Calculated properties

optPBE-vdW run on orthorhombic MoCoNi2Si5 (Imm2), (010) surface, 3.8 Å thin film (remark: doubtful: it includes the strain energy of another functional's geometry) finished: surface energy = 1.63 J/m2
PET-OMat-S (machine-learned potential) run on rhombohedral CaPd3Au2 (R-3m) finished: shear modulus (Hill average) = 32.81 GPa, Young's modulus (Hill average) = 89.53 GPa, elastic constant C11 = 151.5 GPa, elastic constant C12 = 90.90 GPa, elastic constant C13 = 82.60 GPa, elastic constant C33 = 176.0 GPa
M06-HF run on orthorhombic Cs4ClI3 (Cmmm), K substituting for Cs (K_Cs) (next to 1 Cl and 5 I), 1 in every 16 substituted finished: calculated widest gap near the Fermi level = 9.169 eV, calculated gap between filled and empty levels = 9.169 eV
GAM run on Zr2Ti3CrN6 (P-1) finished: density of states within about 0.4 eV of the Fermi level = 0.464 states/eV per atom, spin polarisation near the Fermi level = 4.68 %, largest spin moment on one atom = 2.556 μB
DFT-PBEsol run on CaCu2O3 (Pmmn), Sb substituting for Cu, 1 in 16 finished: substitution energy = -0.40 eV
DFT (LDA) run on monoclinic Cu5Sb (C2/m), (010) surface, 3.7 Å thin film finished: work function = 4.45 eV
BEEF-vdW run on CuNiO2, film with its surfaces parallel to the (100) planes, thickness ≈ 7 Å, indices referred to the ordered cell, Li substituted for the outermost Cu finished: calculated band gap = 0.00 eV
HSE06+D3(BJ) run on monoclinic Sn2Mo2S5Se3 (Cm) finished: calculated widest gap near the Fermi level = 0.807 eV, calculated gap between filled and empty levels = 0.807 eV
PET-OMAD-S (machine-learned potential) run on hexagonal Ti4RuAlN2 (P-6m2), (11-20) surface, 4.4 Å thin film finished: surface energy = 2.53 J/m2
SCAN+rVV10 run on tetragonal MgAu6 (P4/mmm), In substituting for Au (In_Au) (8-fold site), 1 in every 24 substituted finished: density of states within about 0.4 eV of the Fermi level = 0.280 states/eV per atom
DFT-PBEsol run on tetragonal MoAl4 (I4/m) finished: density of states within about 0.2 eV of the Fermi level = 0.519 states/eV per atom
PBEsol+DMFT run on monoclinic Co2Pt2NiAl (C2/m), (010) surface, 3.7 Å thin film finished: largest lasting moment of a d shell in the paramagnet = 1.727 μB, largest instantaneous moment of a d shell = 1.921 μB, mass enhancement of the quasiparticles = 8.252